crystal; symmetry; theory; energy separation between the two highest valence bands [eV]
C10H20O3S2; P-1, #2; r²SCAN+rVV10; 0.06
Cs2KTlO3; C2/m, #12; r²SCAN+rVV10; 0.00
Li2BaTiS4; I-42m; r²SCAN; 0.32
CsCu2Cl3; Cmcm, #63; r²SCAN+rVV10; 0.03
CsTl2ZnBr5; I4/mcm, #140; r²SCAN+rVV10; 0.00
CaMgSc4S8; R3m, #160; r²SCAN; 0.00
Rb2PdH4; P42/mnm, #136; r²SCAN; 0.00
K2NdP5O15; Cc, #9; r²SCAN; 0.00
YMgInSe3; Cmcm, #63; r²SCAN+rVV10; 0.35
LiCu3ZrSe4; P-43m, #215; r²SCAN; 0.00
CsRbB2Cl8; P-3; r²SCAN+rVV10; 0.00
C20H17N3; P21, #4; r²SCAN+rVV10; 0.24
C15H22N2; P21, #4; r²SCAN+rVV10; 0.00
ZnIn2Po4; I-4, #82; r²SCAN+rVV10; 0.00
PbCd2HfO6; R3, #146; r²SCAN; 0.00
CaCd3(CO3)4; R32, #155; r²SCAN; 0.14